[DFT-r2SCAN] amorphous BN (sp²-bonded) containing one interstitial Ir atom, q = +1, ensemble mean over amorphous models, lowest-energy site in each (remark: this method missed its lab check; the glass is a bond-switching model; the guest binds to a flaw of the glass in some cells): nearest-neighbour distance from Ir = 1.98 Å
[DFT-r2SCAN] Ir atom dissolved interstitially in amorphous GeO₂, q = +3, ensemble mean over amorphous models, lowest-energy site in each (remark: this method missed its lab check; a learned potential made the glass): nearest-neighbour distance from Ir = 1.91 Å
[DFT-r2SCAN] Ir atom dissolved interstitially in amorphous MgSiO₃, q = -1, ensemble mean over amorphous models, lowest-energy site in each (remark: this method missed its lab check; a learned potential made the glass): nearest-neighbour distance from Ir = 2.04 Å